First-principles data

| Compound | System | Method | net unpaired spin inside the atomic Voronoi polyhedron [electrons] |
|---|---|---|---|
| diamond cubic Si | substitutional Nb (NbSi), charge -1, spin 1, about Td symmetry, nucleus: Si with 4 Si at 2.34 to 2.36 Å, 3.89 Å from the atom with the most spin, mean of 12 alike | PBEsol on HSE06 geometries | 0.017 |